{"compound": "breakup of the free HfO⁺ molecular ion into atomic hafnium and O⁺", "method": "ωB97M-V//ωB97X-D3(BJ)", "remark": "not checked against measurements; includes a large, rough spin-orbit shift; an atom's spin-orbit lowering may be too small", "ΔE_diss(0 K) [eV]": 14.01}
{"compound": "gas-phase fragmentation of the SbHBr⁻ anion to H⁻ and neutral SbBr", "method": "ωB97M-V//ωB97X-D3(BJ)", "remark": "not checked against measurements", "ΔE_diss(0 K) [eV]": 3.45}
{"compound": "dissociation of GeBr⁻ into Ge⁻ and Br in the gas phase", "method": "ωB97M-V//ωB97X-D3(BJ)", "remark": "not checked against measurements", "ΔE_diss(0 K) [eV]": 3.59}
{"compound": "gas-phase dissociation ZnEt2(NCMe)⁻ → ZnEt(NCMe) + C2H5⁻", "system": "NCMe: acetonitrile", "method": "ωB97M-V//ωB97X-D3(BJ)", "remark": "not checked against measurements; the ion is at best metastable; a dipole-bound anion wouldn't show in this basis", "ΔE_diss(0 K) [eV]": 3.10}
{"compound": "gas-phase dissociation CuCp2⁺ (rearranged) → CuCp⁺ + Cp", "method": "ωB97M-V//ωB97X-D3(BJ)", "remark": "not checked against measurements", "ΔE_diss(0 K) [eV]": 3.27}
{"compound": "gas-phase dissociation ZnCl(OMe)⁺ → ZnCl⁺ + OCH3", "method": "ωB97M-V//ωB97X-D3(BJ)", "remark": "not checked against measurements", "ΔE_diss(0 K) [eV]": 2.58}
{"compound": "gas-phase dissociation SiBr(NMe2)⁻ → Si(NMe2) + Br⁻", "method": "ωB97M-V//ωB97X-D3(BJ)", "remark": "not checked against measurements", "ΔE_diss(0 K) [eV]": 0.93}
{"compound": "gas-phase dissociation GeCl2(OiPr)⁻ → GeCl2⁻ + OiPr", "method": "ωB97M-V//ωB97X-D3(BJ)", "remark": "not checked against measurements", "ΔE_diss(0 K) [eV]": 3.87}